Computed values

1. Zn/La co-doped BaTiO3 perovskite (1 Zn replacing Ti and 2 La replacing Ba per 8 f.u.), lowest arrangement found, stress-free, space group Cm, pseudocubic axes a ≤ b ≤ c, single domain at 0 K and fixed strain: r²SCAN+rVV10 with PBEsol's Born charges and ε∞ (remark: this method missed its lab check; the cell is polar, so this may be a frozen ferroelectric's response) lowest principal static dielectric constant 39.4, principal static dielectric constant ε_2 (ε_1 ≤ ε_2 ≤ ε_3) 61.6, largest principal component of the total (electronic + ionic) static dielectric tensor 278
2. In/F co-doped SrZrO3 perovskite (1 In replacing Zr and 1 F replacing O per 8 f.u.), lowest arrangement found, stress-free, space group P1, pseudocubic axes a ≤ b ≤ c, single domain at 0 K and fixed strain: r²SCAN+rVV10 with PBEsol's Born charges and ε∞ (remark: this method missed its lab check) lowest principal static dielectric constant 26.2, principal static dielectric constant ε_2 (ε_1 ≤ ε_2 ≤ ε_3) 29.4, largest principal component of the total (electronic + ionic) static dielectric tensor 32.7
3. rutile TiO2 supercell (16 formula units) with 1 La and 1 Sb substituting for Ti atoms, lowest arrangement found, stress-free, space group P1, the ideal rutile cell's axes a ≤ b, single domain at 0 K and fixed strain: r²SCAN+rVV10 with PBEsol's Born charges and ε∞ (remark: this method missed its lab check; the rutile cell is partly reconstructed; the rutile cell can't hold a distortion that may lower it; functionals disagree over twofold along one direction; the cell is polar, so this may be a frozen ferroelectric's response; undoped rutile TiO2 comes out much too soft) lowest principal static dielectric constant 75.1, principal static dielectric constant ε_2 (ε_1 ≤ ε_2 ≤ ε_3) 118, largest principal component of the total (electronic + ionic) static dielectric tensor 150